Computed values

r2SCAN predicts that Co3Cu (P-6m2, #187) has an electronic DOS in a window of about ±0.4 eV centered on the Fermi energy of 0.721 states/eV per atom, a spin polarisation of the electronic states near the Fermi level of -62.59 % and a max. atomic spin moment m_s of 1.950 μB.
HSE06 gives the (010) surface of Y2S3 (Pnma) (7.7 Å film) a calculated E_g of 2.98 eV. Experimentally, bulk Y2S3 (monoclinic, P21/m) has a band gap of 2.58 eV.
MEAM (force field) gives Pd5Ni (R32, #155) (remark: without LO-TO splitting) a highest-frequency Γ mode without LO–TO splitting of 207 1/cm.
r2SCAN predicts that Rh substituting for Cu in CaCuO2 (P4/mmm) (1 in 8) (remark: doubtful) has a substitutional energy of 0.55 eV.
rev-vdW-DF2 predicts that BaIr2Sn2 (P4/nmm) has an electronic DOS in a window of about ±0.2 eV centered on the Fermi energy of 0.600 states/eV per atom.
WC predicts that the (11-20) surface of Cr2C (R-3m) (6.9 Å film) (remark: doubtful: it includes the strain energy of another functional's geometry) has a γ_surf of 3.72 J/m2.
r2SCAN gives BaOsCoO6 (P312, #149) a max. atomic spin moment m_s of 0.532 μB.
TASK predicts that PuPd2Si2 (I4/mmm, #139) (remark: not the ground state) has an electronic DOS in a window of about ±0.2 eV centered on the Fermi energy of 1.120 states/eV per atom, a spin polarisation of the electronic states near the Fermi level of 46.14 % and a max. atomic spin moment m_s of 5.238 μB.
MACE-MPA-0 (machine-learned potential) predicts that RuIr2Si2 (P-3m1, #164) (remark: without LO-TO splitting) has a highest-frequency Γ mode without LO–TO splitting of 345 1/cm.
r2SCAN predicts that a neutral lithium-site vacancy in K2Li2PbO4 (C2/m, #12) (27-atom cell, from the pure elements) has an E_form of 4.34 eV.
PET-OMat-S (machine-learned potential) predicts that Co2Pt3Ni (P-3m1, #164) has a G_VRH of 90.72 GPa, an E_VRH of 237.1 GPa, a C11 of 362.9 GPa, a C12 of 147.0 GPa, a C13 of 117.7 GPa and a C33 of 349.8 GPa.
SevenNet-l3i5 (machine-learned potential) predicts that a neutral sulfur antisite on the tellurium site (next to 3 W) in WVS3Te (P3m1, #156) (36-atom cell, from the pure elements) (remark: doubtful: it includes the strain energy of another functional's geometry) has an E_form of -1.37 eV.
PET-OMat-S (machine-learned potential) predicts that the (11-20) surface of Sc2SnN (P63/mmc) (8.2 Å film) has a γ_surf of 1.24 J/m2.
HSE06 gives the BaIn4Ge2 (001) surface (P42/mnm, #136) (6.7 Å film) a calculated E_g of 0.00 eV.
LDA gives the NaIrS2 (11-20) surface (P-3m1, #164) (9.1 Å film) a valence band maximum below the vacuum level of 4.70 eV.
PBEsol predicts that the LaIn3Bi2 (001) surface (C2/c, #15) (9.2 Å film) has a γ_surf of 0.39 J/m2.
r2SCAN+D3(BJ) predicts that Bi2O2BrI (P4mm, #99) has a m_e* of 0.36 m0.
PBEsol predicts that a mercury dopant on an aluminum site in SrAlGeH (P3m1, #156) (1 in 18) (remark: doubtful: it includes the strain energy of another functional's geometry) has a substitutional energy of 0.70 eV.
LDA predicts that the CoPdAs6 (110) surface (C2/m, #12) (8.9 Å film) (remark: doubtful: it includes the strain energy of another functional's geometry) has a γ_surf of 1.10 J/m2.
r2SCAN predicts that Ir substituting for Ta in Ba2LaTaO6 (R-3) (1 in 4) (remark: doubtful) has a max. atomic spin moment m_s of 1.020 μB.
r2SCAN predicts that the Ca2MgSe3 (100) surface (Immm, #71) (6.1 Å film) has a valence band maximum below the vacuum level of 4.26 eV.
HSE06 predicts that the SrAg2Al2 (110) surface (P4/nmm, #129) (8.8 Å film) has a calculated E_g of 0.00 eV.
r2SCAN+D4 gives an aluminum dopant on a cadmium site in CsCdBiBr6 (P312, #149) (1 in 6) a total spin moment m_s of the cell of 1 μB and a max. atomic spin moment m_s of 0.148 μB.
LDA gives the K2CdSnS4 (100) surface (C2, #5) (14.2 Å film) (remark: doubtful: it includes the strain energy of another functional's geometry) a γ_surf of 0.33 J/m2.